Calculated properties

| Formula | Case | Functional | Shortest bond length Ni-Al [Å] | Longest bond length Ni-Al [Å] | Shortest bond length Ni-Ni [Å] | Longest bond length Ni-Ni [Å] | Bond length Ni-S (to the adsorbate) [Å] |
|---|---|---|---|---|---|---|---|
| pristine NiAl(110) | surface Ni atom (bonded to 6 Al and 4 Ni, and to S of the adsorbate; 0.1 Å above the adsorbate-free surface's top heavy atom) beside intact adsorbed BuSH, coverage 1.08 per nm² | r2SCAN+rVV10 | 2.51 | 2.54 | 2.91 | 2.96 | 2.24 |